First-principles data

- LaYO3 (lanthanum yttriate) in Cm: hybrid DFT (HSE06) computed E_gap 4.90 eV
- NiMnS2 in P-3m1: r2SCAN+rVV10 mass density 4.86 g cm⁻³, signed distance to the hull of all other phases (positive above) -2 meV per atom, cohesive energy E_c 4.44 eV atom⁻¹